First-principles data

amorphous In-Ga-Zn oxide (In:Ga:Zn = 5:1:3), O atom (bonded to 3 In and 1 Zn; 3.86 Å from the defect) at interstitial H (charge -1; as H on metal; nearest metals In at 1.8 Å, Ga at 2.0 Å, Ga at 2.6 Å, Zn at 2.8 Å and In at 3.4 Å) by HSE06 on r²SCAN geometries (remark: such values missed their lab check; a learned potential made the glass; usually not the lowest form at this charge) → quadrupole coupling C_Q of ¹⁷O 2.96 MHz
a-InGaZnO4 with OH coverage of 6.9 nm⁻², B atom (bonded to 3 Cl, and to O of the surface) of intact adsorbed BCl3, surface coverage 0.86 nm⁻² by HSE06 ΔSCF on r²SCAN+rVV10 geometries (remark: not checked against measurements; one small patch, and a learned potential made the glass; the surface is metastable, as it has a lower form; a bond of the surface opens) → core-level B 1s binding-energy shift (relative to B bonded to 3 Cl in gaseous BCl3) -2.47 eV
SiCl2F on a NiSi(010) surface terminated by both Ni and Si atoms (indexed with b < a < c) by rev-vdW-DF2 → net Bader charge on the adsorbate -0.42 e, work function change on adsorption (one adsorbate per 1.16 nm²) 0.17 eV, highest harmonic wavenumber of the adsorbate 849 cm-1
wurtzite-type AlN(0001) capacitor with O-terminated IrO2(100) electrodes at zero bias, single-domain slab with 8 cation planes, rutile-structured IrO2 strained to match it by RPBE on r²SCAN+rVV10 geometries (remark: not checked against measurements; an electrode reconstructed; an interface reacted) → out-of-plane electric field in the film (negative if it opposes the polarization) -1.4 MV/cm
gas-phase ligand exchange Ir(MeCp)(chd) + Al(CH3)3 → Ir(CH3)(chd) + Al(MeCp)(CH3)2, chd: 1,3-cyclohexadiene by transition-state theory with Eckart tunneling on ωB97M-V//ωB97X-D3(BJ) (remark: not checked against measurements; in ωB97M-V at 300 °C it's limited by the products' separation, so only an upper bound) → log10 of the reaction probability per collision (100 °C, high-pressure limit) -25.0, log10 of the reaction probability per collision (200 °C, high-pressure limit) -19.5, log10 of the reaction probability per collision (300 °C, high-pressure limit) -16.0, log10 of the reaction probability per collision (400 °C, high-pressure limit) -13.8
InTi2N MAX phase, r2SCAN-optimized geometry by DFT (r2SCAN) → mean Fermi velocity 3.90 ×10⁵ m/s
the product complex of the gas-phase ligand exchange RhCl(CO)2 + SiH2Cl2 → RhH(CO)2 + SiHCl3, singlet by ωB97X-D3(BJ) → Si-Cl distance (bond that the reaction forms) 2.04 Å, Si-Cl Mayer bond order (bond that the reaction forms) 1.20
amorphous HfO2 with 6.7 F per nm², RuO4 adsorbed, 1.19 nm² cell by r²SCAN+rVV10 (remark: one patch of a glass that a learned potential made; the slab has a lower form) → shortest distance from the molecule's O to the surface's Hf 2.43 Å, net Bader charge of the adsorbed molecule -0.17 e
amorphous SiO2 with 4.1×10¹⁴ OH/cm², reaction O-H* + HfCl4 → O-HfCl3* + HCl at a full inhibitor layer of butanoic acid (bound by nPrCOOH + OH* → C4H7O2* + H2O; 3.4 per nm²), cell footprint 1.45 nm², gas pressure set to 10 Pa by transition-state theory on rev-vdW-DF2//r²SCAN+rVV10 (remark: not checked against measurements; from a constrained structure, not a true saddle; one patch of a glass that a learned potential made; the slab has a lower form; with estimated vibrations) → log10 of the net rate per site in s⁻¹, ignoring competing reactions (150 °C) -10.4, log10 of the net rate per site in s⁻¹, ignoring competing reactions (250 °C) -6.7, log10 of the net rate per site in s⁻¹, ignoring competing reactions (350 °C) -5.7
Mo self-diffusion in bulk bcc Mo by DFT (PBEsol) (remark: the same calculation in r2SCAN missed its lab check) → migration barrier of the Mo vacancy 1.24 eV, migration barrier of the Mo self-interstitial 0.05 eV
the reaction Ti(C2H5)Cl3* + H* → TiCl3* + C2H6* on Al-terminated Al3Ti(110) by RPBE//rev-vdW-DF2 → activation barrier from the separately adsorbed reactants 0.59 eV
amorphous In-Zn oxide (In:Zn = 1:3), O atom (neighbours Zn at 1.98 Å (which has 4 O), In at 2.12 Å (5 O), In at 2.13 Å (5 O), In at 2.31 Å (6 O)), defect-free, quenched sample 2, 1 eV broadening, energy scale calibrated to ZnO's measured peak by LAK with a full core hole on r²SCAN geometries (remark: not checked against measurements; a learned potential made the glass) → peak cross-section of the O K-edge absorption (1st of 4 peaks) 0.82 Mb, peak cross-section of the O K-edge absorption (2nd of 4 peaks) 0.79 Mb, peak cross-section of the O K-edge absorption (3rd of 4 peaks) 0.49 Mb, peak cross-section of the O K-edge absorption (4th of 4 peaks) 0.38 Mb
gaseous InH3(NH3), name: amminetrihydridoindium by ωB97X-D3(BJ) → zero-point energy 1.530 eV, lowest harmonic wavenumber 60 cm-1, highest harmonic wavenumber 3632 cm-1
gaseous S2, name: disulfur by binary-encounter-Bethe (BEB) theory on Hartree-Fock orbitals with an ωB97M-V threshold (remark: not checked against measurements) → electron energy at the peak of the ionization cross section 62 eV
CH3CCH adsorbed on Si-terminated hexagonal MoSi2(10-11) by RPBE//rev-vdW-DF2 (remark: the same calculation in rev-vdW-DF2 missed its lab check on binding energies) → harmonic free energy of adsorption at 10 Pa (200 °C) -0.32 eV, harmonic free energy of adsorption at 10 Pa (300 °C) -0.04 eV, harmonic free energy of adsorption at 10 Pa (400 °C) 0.24 eV
gas-phase reaction InHI2 → InI2 + H by PBE0-D3(BJ) → In-H distance to the leaving ligand in the reactant 1.706 Å, total Wiberg-Mayer bond order to the leaving ligand 0.88, relaxed force constant of the bond that breaks 202 N/m, Bader charge on the leaving ligand in the reactant -0.28 e, electronic dissociation energy to unrelaxed fragments 268 kJ/mol
gaseous Ga(CF3)2, name: bis(trifluoromethyl)gallium by ωB97M-V//ωB97X-D3(BJ) → root-mean-square radius of the orbital emptied by vertical ionization 1.8 Å
formation of Al(CH3)2* and H* from AlH(CH3)2* on the Al/Ni-terminated NiAl(110) slab with CO preadsorbed at a surface density of 8.5 nm⁻², lateral cell area: 0.94 nm² by harmonic transition-state theory on rev-vdW-DF2 (remark: this method missed its lab check on clean surfaces' barriers) → log10 of the forward rate constant in s⁻¹ (200 °C) 10.0, log10 of the forward rate constant in s⁻¹ (300 °C) 10.4, log10 of the forward rate constant in s⁻¹ (400 °C) 10.7
fluorinated wurtzite ZnO(0001) (5.6 bridging F/nm²) after substitution of 1.8 O/nm² by 2 F each, A = 1.08 nm² per surface cell by HSE06//r²SCAN+rVV10 (remark: a rebuilt layer, which a real surface needn't reach; the polar slab has an unscreened field) → highest occupied level of the slab's upper half (relative to vacuum) -8.04 eV, lowest unoccupied level of the slab's upper half (relative to vacuum) -5.07 eV
saturated AlN(10-10) with one Al–NH2 bond per topmost Al and one N–H bond per topmost N, band of the rock of CH3 bonded to N (mixed with the rock of CH3 bonded to C; the highest in wavenumber of 3 such; 3 modes per cell) at the reacting site after the step N-H* + Hf(NEtMe)4 → N-Hf(NEtMe)3* + HNEtMe, A_cell = 0.9 nm² by r²SCAN+rVV10 (remark: noisy force constants; the product may have lower forms) → harmonic wavenumber of the band's lowest mode 1215 cm-1, harmonic wavenumber of the band's highest mode 1240 cm-1
N on O's site in amorphous Ga-Zn oxide (Ga:Zn = 1:5), at an O site originally bonded to Ga at 1.80 Å, Zn at 1.89 Å, Zn at 1.98 Å by DD-PBE0 (remark: a learned potential made the glass; not checked against measurements, and a related check on crystals missed; one site in one model) → transition level below conduction band (+1/-1) 1.29 eV, transition level above valence band (+1/-1) 2.29 eV
a-SiOC (9 at.% C, H-free, Si42C10O64 supercell), reaction Si-C + H2O → Si-OH + H-C of one molecule with one Si-C bond, at one 1.94 Å bond picked for a low transition state, with the attacked Si bonded to 3 O and 1 C, and the leaving C to 4 Si at angles of 106°, 110° and 114° to the bond, in the product by r²SCAN+rVV10 (remark: the glass is a bond-switching model) → Bader charge of the attacked Si 3.24 e, Bader charge of the leaving C -2.12 e, Bader charge of the molecule's O -1.47 e, Bader charge of the transferred H 0.01 e
substitutional N at the O site in amorphous In2O3, mean over 8 sites with 3 In around the defect's anion, Fermi level at the conduction band minimum, against ½N2 and ½O2 by hybrid DFT (HSE06) (remark: a learned potential made the glass; not checked against measurements, and a related check on crystals missed; a single hole may be bound too weakly) → formation energy (charge 0) 4.55 eV
nickel [Fm-3m], foreign Cd atom on the (111) crystal face, surface: vicinal (332) (unreconstructed), step: B (close-packed, triangular microfacet), terrace width: 11.3 Å, line density: 1 Cd/7.3 Å of step, site: substitutional Cd_Ni in the step edge by DFT (PBEsol) → magnetic moment of Cd 0.0 μB